DFT results

When Cd₂HgSTe₂ (Imm2) is calculated with DFT (r2SCAN), the hole mass (harmonic mean over directions) is 0.152 m_e.